Calculated properties

When randomly placed In atoms on Al sites in Al (space group Fm-3m) (25.0 per 100 lattice sites) is calculated with DFT-PBEsol (remark: a cell changed shape, which a film might not allow), the smallest nearest-neighbour separation between indium atoms is 2.90 Å, the minimum In–Al nearest-neighbor distance is 2.85 Å and the smallest nearest-neighbour separation between aluminum atoms is 2.68 Å.